First-principles data

bare Mo(110), butylphosphonic acid adsorbed, 1.12 nm² cell by r2SCAN+rVV10 → ΔE_ads for the molecularly adsorbed state (negative = stable) -2.02 eV
single Au atom on freestanding pristine monolayer 1T-ZrS2 by r2SCAN+rVV10 (remark: this method missed its lab check; may not be converged) → −ΔE_ads at the most stable site, relative to the free atom 1.63 eV, saddle-point energy for passing through, measured from the free-atom limit 0.55 eV, adsorption energy at the most stable site relative to bulk Au, negative if more stable than the bulk 2.18 eV, energy of the penetration transition state referenced to bulk Au 4.36 eV
interstitial H in amorphous In-Ga-Zn oxide (In:Ga:Zn = 1:3:2), 168-atom sample no. 8 by HSE06 (relaxed in HSE06) + transition-state theory with r2SCAN prefactors (remark: a learned potential made the glass; the activation energy is too high, to judge by measurements) → activation energy of the defect diffusion coefficient, charge +1, 100–400 °C 1.14 eV, base-10 logarithm of the diffusivity prefactor D0 in cm²/s in the +1 charge state, 100–400 °C -1.6
reaction SiCl* + H* → HCl* + Si* on Mo/Si-terminated tetragonal MoSi2(110) by harmonic transition-state theory on optB88-vdW//rev-vdW-DF2 (remark: the same calculation in rev-vdW-DF2 missed its lab check on barriers; only an estimate, as no saddle converged) → log10 of the site-normalized forward rate constant in s⁻¹ at unit coverages, 200 °C 0.3, log10 of the site-normalized forward rate constant in s⁻¹ at unit coverages, 300 °C 2.5, log10 of the site-normalized forward rate constant in s⁻¹ at unit coverages, 400 °C 4.1, log10 kb (s⁻¹ per site, unit coverages) at 300 °C 9.7